First-principles data

Crystal, Case, Theory, Remark, Result
reaction cyclo[CCCHCHCH]* → CCHCHCHC* on Al/Cu-terminated θ-CuAl2(101), -, rev-vdW-DF2, not checked against measurements, reaction energy at infinite separation of the adsorbed species 0.78 eV
bare Si(001)-2×1 surface, "reaction GeH3CH3(g) → GeH2CH3* + H* (dissociative adsorption) at facing atoms of two dimer rows (bare Si and bare Si), periodic surface cell, 2.36 nm²", RPBE//r2SCAN+rVV10, "not checked against measurements; a state with two lone dangling bonds may have a lower, spin-polarized form", energy change on going from the separated reactants to the product -1.37 eV
reaction Al(Me-amd)Cl* → Al(Me-amd)* + Cl* on Al/Cu-terminated η2-CuAl(001) (axes b < c < a), "Me-amd: N,N'-dimethylacetamidinate", optB88-vdW//rev-vdW-DF2, this method puts whole depositions too far uphill, reaction energy at infinite separation of the adsorbed species 0.73 eV
Al(CH₃O)Cl* → AlCl* + CH₃O* on aluminum-terminated D0₂₃-phase ZrAl₃(110), -, optB88-vdW//rev-vdW-DF2, this method puts whole depositions too far uphill, reaction energy at infinite separation of the adsorbed species 0.39 eV
glassy SrTiO₃, "reaction Ti-O + NH3 → Ti-NH2 + H-O of one molecule with one Ti-O bond, one scissile bond (1.77 Å, chosen for a low TS), attacked Ti center bound to 5 O, leaving-group O to 1 Ti and 3 Sr at 91°, 100° and 147° to the scissile bond", PBE0-D3(BJ) on r2SCAN+rVV10 geometries, the same calculation in r2SCAN+rVV10 missed its lab check on reaction energies; a learned potential made the glass; other bonds change too; the search is unsure in glasses with a metal; the attacked bond doesn't fully break, "energy change on reaction, starting from the free gas and the gas-free glass (negative when favoured) -0.14 eV"
NiCl₂(a) + H(a) → NiCl(a) + HCl(a) on Ni₂Al₃(10-11) (Al-terminated), -, rev-vdW-DF2, this method puts whole depositions too far uphill, reaction energy at infinite separation of the adsorbed species 1.97 eV
CH₃C(C)NCCHN* dissociation to CH₃C(C)NC* and HCN* on Al–Co-terminated CoAl(110) with an adlayer of 14.3 Al atoms nm⁻², cell cross-section 0.91 nm^2, r2SCAN+rVV10//rev-vdW-DF2, not checked against measurements; an adsorbed state may be short-lived; the slab's lower magnetic state isn't used, reaction energy at infinite separation of the adsorbed species 0.95 eV
"SiH₃CH₃(ads) → SiH₂CH₃(ads) + H(ads) on C54-TiSi₂(131) (Si/Ti termination, a < b < c)", -, r2SCAN+rVV10//rev-vdW-DF2, not checked against measurements, reaction energy at infinite separation of the adsorbed species -0.67 eV
amorphous In2O3, "reaction In-O + NH3 → In-NH2 + H-O of one molecule with one In-O bond, at one 2.15 Å bond picked for a low product, with the attacked In bonded to 6 O, and the leaving O to 4 In at angles of 95°, 103° and 124° to the bond", r2SCAN+rVV10, this method missed its lab check on reaction energies; a learned potential made the glass; other bonds change too; the search is unsure in glasses with a metal, "energy change on reaction, starting from the free gas and the gas-free glass (negative when favoured) 0.11 eV"
elementary step AlH(CH₃)Cl* + * → Al(CH₃)Cl* + H* on NiAl(100) with Al termination, -, rev-vdW-DF2, this method puts whole depositions too far uphill, reaction energy at infinite separation of the adsorbed species 0.00 eV
H-terminated Ge(001)-(2×1) except at the reaction site, "reaction SiH3* + H* → SiH2* + H2(g) (elimination from an adsorbed fragment; the group's H leaves with the other site's H) at neighbouring atoms of two dimers in one row (Ge-SiH3 and Ge-H), periodic surface cell, 2.56 nm²", rev-vdW-DF2//r2SCAN+rVV10, not checked against measurements, "reaction energy including product desorption 0.86 eV; ΔE_rxn (adsorbed products, before desorption) 0.80 eV"
Si₃₆O₇₅H₆ model of amorphous SiO₂ with a 1:6 OH-to-Si ratio, "reaction Si-O + CH3OH → Si-OCH3 + H-O of one molecule with one Si-O bond, one bond chosen as representative, 1.64 Å long, coordination 4 O at the attacked Si and 2 Si at the leaving O, angle at that O 132°", PBE0-D3(BJ) on r2SCAN+rVV10 geometries, the same calculation in r2SCAN+rVV10 missed its lab check on reaction energies; the glass is a bond-switching model; includes a lasting rearrangement of the glass, "energy change on reaction, starting from the free gas and the gas-free glass (negative when favoured) 0.81 eV"
scission of surface-bound CF₃C(O)CCO into surface-bound CC(CF₃)O and CO on Rh(100), -, RPBE//rev-vdW-DF2, not checked against measurements, reaction energy at infinite separation of the adsorbed species -0.97 eV
the reaction Ru(Me-amd)* → Ru(CH3NC(CH3)NCH2)* + H* on Al/Ru-terminated RuAl(110), "Me-amd: N,N'-dimethylacetamidinate", rev-vdW-DF2, this method puts whole depositions too far uphill, reaction energy at infinite separation of the adsorbed species -0.43 eV
"loss of one H atom from adsorbed CH₂CHCHCH₂ to the Ir(100) surface, leaving CH₂CHCHCH* and H*", -, rev-vdW-DF2, not checked against measurements, reaction energy at infinite separation of the adsorbed species -0.30 eV
splitting of surface-bound CH₃CH₂CH₂C into surface-bound CH₃CH₂CHC and one hydrogen adatom on the molybdenum/silicon-terminated (110) face of tetragonal MoSi₂, -, optB88-vdW//rev-vdW-DF2, not checked against measurements, reaction energy at infinite separation of the adsorbed species 0.41 eV